Calculated properties

Task: estimate the PBEsol result for La substituting for B (LaB) in zinc blende BP (space group F-43m, no. 216) (uncharged defect, lanthanum relaxed away from the ideal site) (remark: from a small supercell, whose images affect the defect strongly; the force constants are rough).
Answer: minimum principal value of the onsite force-constant tensor Φ_ii of the lanthanum atom 8.8 eV/Å², middle eigenvalue of the on-site force-constant matrix of La 18.9 eV/Å² and on-site force constant of La along the stiffest direction 21.6 eV/Å²